Q: What does PBEsol ΔSCF on r²SCAN geometries give for B on C's site next to S on C's site in C (Fd-3m) (charge -1, atom: S with 3 C at 1.73 to 1.75 Å and 1 B at 1.75 Å, part of the defect) (remark: such values missed their lab check, which had only other elements; one k-point can split like atoms by about 0.3 eV)?
A: The S 2p core-level binding energy shift relative to substitutional S on the C site in charge state +2 is -6.58 eV.

Task: estimate the HSE06 ΔSCF on r²SCAN geometries result for the complex formed by a S dopant on a C site and N at an interstitial site (S_C–N_i) in 4H-SiC (4H polytype, charge -1, on the C site with 4 Si at 1.88 to 1.90 Å, atom: S with 4 Si at 2.08 to 2.28 Å and 1 N at 2.36 Å, part of the defect) (remark: such values missed their lab check, which had only other elements).
Answer: S 2p core-level binding energy shift relative to substitutional S on the C site in charge state +2 -2.23 eV

Task: estimate the r²SCAN ΔSCF on HSE06+D3(BJ) geometries result for an S atom (bonded to 1 S at 2.02 Å and 3 Mo at 2.39 to 2.40 Å; bonded to the added S; 1.4 Å into the monolayer MoS2 from the interface) at S on O's site (charge +2; 0.6 Å into the amorphous Al2O3 from the interface) in a stack of a-Al2O3/1L-MoS2 heterostructure (remark: atoms' shifts narrowly missed their lab check; one small model of the interface; includes a wider rearrangement of the stack; atoms move off their sites).
Answer: ΔBE (S 2p, same atom, with defect minus without) 2.34 eV

Q: What does r²SCAN ΔSCF give for the complex formed by a N dopant on an O site and a S dopant on an O site (N_O–S_O) in β-Ga2O3 (C2/m) (charge +1, on the O site with 3 Ga at 1.84 to 1.94 Å, atom: S with 1 N at 1.73 Å and 3 Ga at 2.26 to 2.31 Å, part of the defect) (remark: such values missed their lab check, which had only other elements)?
A: The S 2p core-level binding energy shift relative to substitutional S on the O site in charge state 0 is 2.87 eV, the S 2p initial-state CLS vs. S_O (q = 0) is 2.83 eV and the final-state relaxation contribution to the S 2p BE shift (reference: S on the O sublattice at charge 0) is 0.04 eV.

Q: What does HSE06 ΔSCF on r²SCAN geometries give for the complex formed by a C dopant on an O site and a S dopant on an O site (C_O–S_O) in monoclinic HfO2 (P21/c) (charge +2, on the O site with 3 Hf at 2.04 to 2.14 Å, atom: S with 1 C at 1.84 Å and 6 Hf at 2.41 to 3.35 Å, part of the defect) (remark: such values missed their lab check, which had only other elements)?
A: The S 2p core-level binding energy shift relative to substitutional S on the O site in charge state 0 is 1.79 eV.

Task: estimate the PBEsol ΔSCF on r²SCAN geometries result for the complex formed by a S dopant on an As site and a Zn dopant on a Ga site (S_As–Zn_Ga) in zinc-blende GaAs (F-43m) (charge 0, atom: S with 3 Ga at 2.44 Å and 1 Zn at 2.50 Å, part of the defect) (remark: such values missed their lab check, which had only other elements; one k-point can split like atoms by about 0.3 eV).
Answer: S 2p core-level binding energy shift relative to substitutional S on the As site in charge state +1 -0.34 eV

Task: estimate the PBEsol ΔSCF on r²SCAN geometries result for Al on Zn's site next to Na on Zn's site in zinc-blende ZnS (F-43m) (charge 0, atom: S with 1 Al at 2.22 Å, 2 Zn at 2.34 Å and 1 Na at 2.58 Å, 2.2 Å from the defect) (remark: such values missed their lab check, which had only other elements).
Answer: S 2p binding energy shift with respect to the pristine bulk -0.11 eV

Q: What does PBEsol ΔSCF on r²SCAN geometries give for the complex formed by a Nb dopant on a Mo site and H at an interstitial site (Nb_Mo–H_i) in molybdenite (MoS2) (P63/mmc) (2H polytype, at the measured lattice, charge 0, atom: S with 2 Mo at 2.41 Å and 1 Nb at 2.43 Å, 2.4 Å from the defect) (remark: such values missed their lab check, which had only other elements)?
A: The S 2p binding energy shift with respect to the pristine bulk is -0.28 eV.

Q: What does PBEsol ΔSCF on HSE06+D3(BJ) geometries give for an S atom (bonded to 3 Mo at 2.35 to 2.37 Å; 3.1 Å from the defect's centre; 1.5 Å into the monolayer MoS2 from the other interface) at an S vacancy (charge -2; spin moment 2 μB; 1.5 Å into the monolayer MoS2 from the interface) in a stack of a-HfO2/1L-MoS2 heterostructure (remark: atoms' shifts narrowly missed their lab check; one small model of the interface; the mean of any spin-split line)?
A: The S 2p XPS shift relative to the mean line of pristine monolayer MoS2 is -0.91 eV.